Calculated properties

Crystal & Symmetry & Method & Result \\
\hline
PdPt$_3$Ga$_4$ & R3 & r2SCAN meta-GGA & reflectance (450 nm) 50 %; reflectance (550 nm) 55 %; reflectance (633 nm) 48 %; reflectance (650 nm) 48 % \\
IrPdIn$_2$ & P4/mmm & r2SCAN meta-GGA & energy of formation -0.34 eV per atom \\
Mg$_4$PdPt$_{15}$ & P4/mmm & r2SCAN meta-GGA & volume 15.2 Å³ per atom \\
delta3-MoN & - & r2SCAN meta-GGA & absorption of a small sphere in water (400 to 700 nm) 13 μm²/μm³; absorption of a small sphere in water (700 to 1350 nm) 3.9 μm²/μm³ \\
CeScSi & I4/mmm & r2SCAN meta-GGA & unscreened plasma energy of free electrons 1.90 eV; least unscreened plasma energy over polarisations 1.38 eV; lowest plasmon 13.67 eV; sunlight absorbed by an opaque piece 52 %; daylight through a 10 nm film 29 %; width of hyperbolic range 0.00 eV \\
SbSBr & Pnma & r²SCAN+rVV10 shifted to the HSE06 gap & refractive index at long wavelengths 2.84; electronic permittivity 8.05; refractive index at 589 nm 3.15; birefringence at long wavelengths 0.428; birefringence at 589 nm 0.578; onset of direct absorption at 1 per μm 2.63 eV \\
BaBi₂CaHg & Cmc2₁, no. 36 & r²SCAN+rVV10 & states at the Fermi level 0.003 per eV per atom \\
Tc$_2$C & P6$_3$/mmc & r2SCAN meta-GGA & resistivity times mean free path along worst axis 14.0 ×10⁻¹⁶ Ω m² \\